With rev-vdW-DF2, we obtain for RuF2 adspecies on the Al termination of RuAl(100) a shortest bond from adsorbate Ru to surface Al of 2.53 Å, a shortest bond from adsorbate Ru to surface Ru of 3.02 Å, a shortest bond from adsorbate F to surface Al of 1.79 Å and a Ru-F bond length within the adsorbate of 2.12 Å.